Computed values

reaction AlH(Me-amd)* → Al(Me-amd)* + H* on Ir(111), Me-amd: N,N'-dimethylacetamidinate / harmonic transition-state theory on optB88-vdW//rev-vdW-DF2 (remark: the same calculation in rev-vdW-DF2 missed its lab check on barriers) / log10 of the reverse rate constant in s⁻¹ at 300 °C, per site at unit coverages: 12.3
amorphous InGaZnO_x (In/Ga/Zn molar ratio 3/1/1), 42 In atoms, undefected host, quenched structure no. 1 / DFT-r2SCAN (remark: such values missed their lab check, which had only other elements; a learned potential made the glass) / overall mean magnitude of the ¹¹⁵In NMR quadrupolar coupling C_Q: 186 MHz / ¹¹⁵In QCC C_Q (mean magnitude over the 21 atoms with an oxygen coordination number of 5): 181 MHz / ¹¹⁵In QCC C_Q (mean magnitude over the 20 atoms with an oxygen coordination number of 6): 184 MHz